At the LDA level, Bi1 Ge1 Sb1 Te4 (space group R3m) shows an E_form of -0.1 eV atom⁻¹.

According to HSE06@PBE, a nanosheet of PbFCl-type bismuth oxybromide (3L) has a CBM depth below vacuum of 4.6 eV.

At the PBEsol level, InScZnO4 (space group R3m) shows an incompressibility of 156 GPa.

At the PET-OMAD-S (machine-learned potential) level, a neutral strontium-on-aluminum antisite defect (Sr_Al) in Al2 Si2 Sr1 (space group P3̄m1) (45-atom supercell, elemental reference states) shows a defect formation enthalpy ΔHf of 1.7 eV.

At the PBEsol level, Cd10 Hg2 S1 Se1 Te10 (space group P1) shows a volume per atom of 33 Å³ per atom.

According to PBEsol, Al2 Co1 Ru1 (space group Fm3̄m) (remark: doubtful) has a DOS within ~0.4 eV of EF of 0.507 states/eV per atom.

At the r2SCAN level, a (101̄0)-oriented surface of C3 Ti2 Zr1 (space group P3̄m1) (film 11.0 angstroms in thickness) shows a DOS within ~0.2 eV of EF of 0.472 states/eV per atom.

At the vdW-DF-cx level, a (100)-oriented surface of Ca1 Ga1 (space group Cmcm) (film 5.9 angstroms in thickness) shows a DOS within ~0.2 eV of EF of 0.400 states/eV per atom.

According to PBE, a neutral nickel vacancy (V_Ni) in In1 Li2 Ni1 (space group F4̄3m) (32-atom supercell) has a DOS within ~0.4 eV of EF of 0.435 states/eV per atom.

According to PBE, a sheet of Sc3Sb5Te12 (remark: doubtful) has a CBM depth below vacuum of 4.4 eV.

According to PBE, a (112̄0)-oriented surface of Bi1 La1 S3 (space group P3m1) (film 4.6 angstroms in thickness) has a CBM depth below vacuum of 3.9 eV.

At the PBEsol level, D019 ZrNi₃ (space group P6₃/mmc) shows a DOS within ~0.4 eV of EF of 0.348 states/eV per atom.